Computed values

## a-InGaZnO₄ (cooling rate 3 K/ps), In atom (neighbours O at 2.04, 2.07, 2.09, 2.11 and 2.34 Å; nearest metal Zn at 3.04 Å; 3.65 Å from the defect) at an O vacancy holding one H (charge 0; as H on metal; the missing O was bonded to 1 In and 2 Ga; nearest metals Ga at 1.8 Å, Ga at 2.2 Å, In at 2.4 Å, In at 3.2 Å and In at 3.7 Å)
HSE06 on r2SCAN geometries results
remark: not checked against measurements; a learned potential made the glass; it may ionize in a larger cell; this method's Ga and In couplings were 30 to 70% too small in two measured radicals; the isotropic part lacks core polarization; this form is never the stable one in HSE06
¹¹⁵In isotropic hyperfine coupling constant: 189 MHz
¹¹⁵In HFCC (smallest-magnitude principal component): 186 MHz
intermediate-magnitude principal value of the ¹¹⁵In hyperfine tensor: 188 MHz
strongest principal hyperfine coupling to the indium-115 nucleus: 193 MHz